{"formula": "Mo₂SSeTe₂", "sg": "C2/m, no. 12", "case": "free-standing 2D crystal, 2 monolayers", "xc": "r2SCAN+D3(BJ)", "ionization energy [eV]": 4.1}
{"formula": "ScSiSe₃", "sg": "R3̄, no. 148", "case": "free-standing 2D crystal, 1L", "xc": "rMS-RPBEl", "ionization energy [eV]": 6.2}
{"formula": "MgBi₂F₁₂", "sg": "P1̄, no. 2", "case": "free-standing 2D crystal, 1L", "xc": "HSE12s", "ionization energy [eV]": 12.8}
{"formula": "MgCdTe₂", "sg": "Pmc2₁, no. 26", "case": "(110) facet, t_film = 4.0 Å", "xc": "PBEsol", "ionization energy [eV]": 5.6}
{"formula": "Ga₃PAs₂", "sg": "C222₁, no. 20", "case": "(110) facet, t_film = 15.9 Å", "xc": "HISS+SOC", "ionization energy [eV]": 5.4}
{"formula": "In2MnNiO6", "sg": "P21/c", "case": "(010) surface, 8.0 Å film", "xc": "PBEsol+U", "ionization energy [eV]": 6.3}
{"formula": "Cu₂SnTe₃", "sg": "Imm2, no. 44", "case": "(010) facet, t_film = 6.4 Å", "xc": "WC", "ionization energy [eV]": 4.6}
{"formula": "MgZn₃O₄", "sg": "Cmcm, no. 63", "case": "(010) facet, t_film = 7.8 Å", "xc": "HSE06", "ionization energy [eV]": 5.2}
{"formula": "HgPF₆Br", "sg": "P1, no. 1", "case": "free-standing 2D crystal, 1L", "xc": "LDA", "remark": "doubtful", "ionization energy [eV]": 10.2}
{"formula": "YZnSbO", "sg": "P4/nmm, no. 129", "case": "(100) facet, t_film = 8.1 Å", "xc": "HSE06", "ionization energy [eV]": 3.3}
{"formula": "Pb₅S₂SeTe₂", "sg": "Imm2, no. 44", "case": "(010) facet, t_film = 6.2 Å", "xc": "r2SCAN", "ionization energy [eV]": 4.6}
{"formula": "KAg2VO4", "sg": "I-42m", "case": "(100) surface, 5.8 Å film", "xc": "PBEsol", "ionization energy [eV]": 5.2}
{"formula": "WMoS₃Se", "case": "free-standing 2D crystal", "xc": "PBEsol", "remark": "doubtful", "ionization energy [eV]": 5.9}
{"formula": "LaSeO₃F", "sg": "P2₁/m, no. 11", "case": "(010) facet, t_film = 7.4 Å", "xc": "HSE06", "remark": "doubtful: the cells may differ in a second way, such as a distortion that only some of them made, so their differences needn't come from the stated change", "ionization energy [eV]": 7.4}
{"formula": "barium indium oxide", "sg": "C2/m, no. 12", "case": "(001) facet, t_film = 5.9 Å", "xc": "r2SCAN", "ionization energy [eV]": 5.1}
{"formula": "GeSiO₄", "sg": "Cmmm, no. 65", "case": "(010) facet, t_film = 15.3 Å", "xc": "r2SCAN", "ionization energy [eV]": 8.0}
{"formula": "Ga₂Al₃As₃Sb₂", "sg": "I4̄m2, no. 119", "case": "(100) facet, t_film = 4.2 Å", "xc": "PBEsol", "ionization energy [eV]": 4.9}
{"formula": "molybdenum(IV) telluride", "sg": "P6̄m2, no. 187", "case": "free-standing 2D crystal, 2 monolayers", "xc": "EV93", "ionization energy [eV]": 4.4, "experimental value": "MoTe2 (P63/mmc): ionisation energy 4.9 eV ((0001) face, photoemission)"}
{"formula": "Na₅InO₄", "sg": "Pmmn, no. 59", "case": "(100) facet, t_film = 11.0 Å", "xc": "HSE06", "ionization energy [eV]": 4.8}
{"formula": "Ca₂MgS₃", "sg": "Immm, no. 71", "case": "(001) facet, t_film = 11.6 Å", "xc": "PBEsol", "ionization energy [eV]": 4.3}
{"formula": "Ba₂Se₃", "sg": "P1̄, no. 2", "case": "(010) facet, t_film = 19.6 Å", "xc": "optB88-vdW", "ionization energy [eV]": 3.7}
{"formula": "Sn₄GeTe₅", "sg": "R3̄m, no. 166", "case": "(112̄0) facet, t_film = 6.6 Å", "xc": "HSE06", "remark": "doubtful: the cells may differ in a second way, such as a distortion that only some of them made, so their differences needn't come from the stated change", "ionization energy [eV]": 4.6}
{"formula": "KBaHgSb", "sg": "F4̄3m, no. 216", "case": "(110) facet, t_film = 11.6 Å", "xc": "HSE06", "ionization energy [eV]": 3.2}
{"formula": "MgPb₂S₂Se", "sg": "P3m1, no. 156", "case": "(112̄0) facet, t_film = 6.1 Å", "xc": "r2SCAN", "ionization energy [eV]": 4.8}
{"formula": "scandium sesquitelluride", "sg": "Fddd, no. 70", "case": "(100) facet, t_film = 8.1 Å", "xc": "HSEsol", "ionization energy [eV]": 5.4}
{"formula": "KHgSe", "sg": "C2/m, no. 12", "case": "(001) facet, t_film = 14.5 Å", "xc": "PBEsol", "ionization energy [eV]": 3.3}
{"formula": "CaH₂F₄", "sg": "Fddd, no. 70", "case": "(010) facet, t_film = 7.5 Å", "xc": "HSE06", "ionization energy [eV]": 10.1}
{"formula": "Hg2Zn2S3Te", "sg": "P3m1", "case": "(11-20) surface, 8.1 Å film", "xc": "r2SCAN+D4", "ionization energy [eV]": 5.6}
{"formula": "KVCl6", "sg": "F-43m", "case": "(110) surface, 13.6 Å film", "xc": "r2SCAN", "ionization energy [eV]": 7.6}
{"formula": "CsHgTlCl6", "sg": "P312", "case": "(11-20) surface, 13.7 Å film", "xc": "r2SCAN+rVV10", "ionization energy [eV]": 7.7}
{"formula": "B₂S₂O₉", "case": "free-standing 2D crystal", "xc": "PBEsol", "ionization energy [eV]": 9.5}
{"formula": "CaMgS₂", "case": "(001)-cut slab, film thickness ~8 Å, plane indexed on the ordered lattice, Mn replacing the outermost Mg atoms", "xc": "HSE06", "ionization energy [eV]": 5.2}